| formula | space group | system | method | lowest optical-branch frequency at the BZ center (negative for an imaginary mode) [cm⁻¹] |
|---|---|---|---|---|
| Nb3Rh | Pm-3n | +1.5% biaxial strain in the (001) plane | PET-MAD-S 1.6 (machine-learned potential) | 113.0 |
| GaAl3As3Sb | Pmm2 | - | GGA-PBEsol | 58.39 |